DFT results

cubic LiTiAl6 in Fm-3m, No. 225; r²SCAN; heat of formation: -0.24 eV per atom
trigonal K8LiTe in P3m1, No. 156; r²SCAN; heat of formation: -0.35 eV per atom
tetragonal ScTe in P4/nmm, No. 129; r2SCAN+rVV10; heat of formation: -1.30 eV per atom
α-GeSe in Pnma; optB86b-vdW; heat of formation: -0.24 eV per atom; vs expt.: formation enthalpy = -50.3 kJ/mol (298.15 K, fluorine combustion calorimetry)
Pr6OsTe2 in P-62m; r2SCAN+rVV10; heat of formation: -0.80 eV per atom
rhombohedral CsBSe2 in R-3c, No. 167; HSE; heat of formation: -0.76 eV per atom
monoclinic Pt6AsS11 in P2/m, No. 10; r²SCAN; heat of formation: -0.44 eV per atom
CuCdZnAlTe4 in I-4; r²SCAN; heat of formation: -0.49 eV per atom
hexagonal ScAlB4 in P6/mmm, No. 191; r²SCAN; heat of formation: -0.48 eV per atom
rhombohedral Mg2Sc3AlS8 in R-3m, No. 166; r²SCAN; heat of formation: -1.87 eV per atom
hexagonal Cu3Ta7O19 in P63/mcm, No. 193; r2SCAN+U; heat of formation: -2.75 eV per atom
RuRhIrZnGa2Ge2 in Pnn2; r²SCAN; heat of formation: -0.41 eV per atom
monoclinic HgSn3SbAs in P21/m, No. 11; r2SCAN+rVV10; heat of formation: 0.03 eV per atom
orthorhombic Li4Ba3As4 in Immm, No. 71; r²SCAN; heat of formation: -1.12 eV per atom
Th3P4-type Th3Sb4; r2SCANh; heat of formation: -1.19 eV per atom
AgAsO3 in R-3; HSE06+D3; heat of formation: -0.93 eV per atom